Simulation summary

Sb on Si's site with added H near the interface of nitrided SiO2 on the polar faces of 4H-SiC, 3.1 Å into the 4H-SiC from interface 1, the Si face, (0001), of 4H-SiC against nitrided SiO2
functional: r2SCAN meta-GGA
remark: one site in one model; its depth differs with its charge; this method missed its lab check
length of the Si-H bond, charge 0: 1.473 Å
harmonic Si–H stretching wavenumber in charge state 0: 2267 cm⁻¹
anharmonic Si-H stretch wavenumber, charge state 0: 2199 cm⁻¹
harmonic ω(Si-D) at charge state 0: 1631 cm⁻¹
anharmonically corrected Si-D stretch wavenumber for charge state 0: 1596 cm⁻¹

nitrogen substituting for silicon with added hydrogen close to the interface between Si3N4 and Si(001), 9.0 Å into the Si from interface 2
functional: r2SCAN meta-GGA
remark: one site in one model; the passivant doesn't stay bonded at the defect; this method missed its lab check
length of the Si-H bond, charge 0: 1.475 Å
harmonic Si–H stretching wavenumber in charge state 0: 2248 cm⁻¹
anharmonic Si-H stretch wavenumber, charge state 0: 2160 cm⁻¹
harmonic ω(Si-D) at charge state 0: 1618 cm⁻¹
anharmonically corrected Si-D stretch wavenumber for charge state 0: 1573 cm⁻¹

O vacancy with added H and OH near the interface of amorphous SiO2 on monolayer MoS2, 1.8 Å into the amorphous SiO2 from interface 1
functional: r2SCAN+rVV10
remark: one site in one model; this method missed its lab check
length of the Si-H bond, charge 0: 1.470 Å
harmonic Si–H stretching wavenumber in charge state 0: 2289 cm⁻¹
anharmonic Si-H stretch wavenumber, charge state 0: 2223 cm⁻¹
harmonic ω(Si-D) at charge state 0: 1647 cm⁻¹
anharmonically corrected Si-D stretch wavenumber for charge state 0: 1612 cm⁻¹

missing O atom with H added, near the boundary of amorphous Al2O3 on amorphous SiO2, 1.2 Å into the amorphous Al2O3 from interface 2
functional: r2SCAN meta-GGA
remark: one site in one model; this method missed its lab check
length of the Si-H bond, charge +1: 1.465 Å
harmonic Si–H stretching wavenumber in charge state +1: 2305 cm⁻¹
anharmonic Si-H stretch wavenumber, charge state +1: 2236 cm⁻¹
harmonic ω(Si-D) at charge state +1: 1658 cm⁻¹
anharmonically corrected Si-D stretch wavenumber for charge state +1: 1622 cm⁻¹